| Compound | Space group | Method | Density of states within about 0.4 eV of the Fermi level [states/eV per atom] |
|---|---|---|---|
| Sc6AsSe5 | C2/m | DFT-r2SCAN | 0.527 |